OH-terminated amorphous SiO2 (4.1 OH nm⁻²), reaction [C5H13O2Si]* + Mo(cht)(CO)3 → [C5H13O2Si]Mo(cht)(CO)2* + CO (Mo(cht)(CO)3 = tricarbonyl(cycloheptatriene)molybdenum) at a full inhibitor layer of trimethoxy(propyl)silane (bound by Si(nPr)(OMe)3 + H* → SiC5H13O2* + CH4O; 2.8 per nm²), less one molecule per cell,, 1.45 nm² cell by HSE06-D3(BJ)//r2SCAN+rVV10 (remark: not checked against measurements; from a constrained structure, not a true saddle; one patch of a glass that a learned potential made; the constraint may raise the top; the slab has a lower form) => saddle-point energy relative to the isolated reactants 1.22 eV, ETS − EIS, with the adsorbed state as initial state (IS) 2.22 eV